Computed values

[DD-r2SCAN] α-quartz SiO2 in P3221, P on Si's site next to interstitial O, in its lowest form at each charge (remark: the supercell may bias an open shell's anisotropy; not checked against measurements): lowest eigenvalue of the elastic dipole tensor in charge state 0 (positive for lattice expansion) = 0.5 eV, intermediate eigenvalue of the elastic dipole tensor in charge state 0 (positive for lattice expansion) = 0.6 eV, largest principal value of the elastic dipole tensor in charge state 0 (positive for lattice expansion) = 2.7 eV
[DD-r2SCAN] hafnium(IV) oxide (HfO₂) in Pca2₁, No. 29, interstitial H neighboring a Hf vacancy, most stable geometry for each charge state (remark: not checked against measurements): lowest of the three principal elastic dipole components, charge -3, Fermi level pinned to the VBM (positive = lattice dilation) = 5.0 eV, middle principal elastic dipole moment at charge -3, Fermi level at VBM (sign convention: positive expands the crystal) = 12.7 eV, maximum eigenvalue of the elastic dipole tensor Pij for q = -3 and EF = E_VBM (positive = expansive) = 14.8 eV